formula  symmetry  system  functional  result
wurtzite AlN  P63mc  Ir on Al's site, charge +1, spin 1/2, about C1 symmetry, nucleus: Al with 4 N at 1.88 to 1.92 Å, 3.23 Å from the atom with the most spin  HSE  ²⁷Al quadrupolar coupling constant -2.24 MHz; asymmetry of the EFG tensor 0.68; site spin magnetisation (Voronoi-cell integration) 0.004 electrons; net s-electron spin within the atom's projector augmented-wave sphere 0.001 electrons; PAW-sphere p spin population of the atom 0.002 electrons; d contribution to the site's PAW-sphere spin magnetisation 0.001 electrons
alpha-Al2O3  No. 167  Os_Al defect, charge 0, spin 1/2, about C3 symmetry, nucleus: Al with 6 O at 1.84 to 2.03 Å, 2.69 Å from the atom with the most spin  HSE  ²⁷Al quadrupolar coupling constant 4.62 MHz; asymmetry of the EFG tensor 0.00; site spin magnetisation (Voronoi-cell integration) 0.003 electrons; PAW-sphere p spin population of the atom -0.002 electrons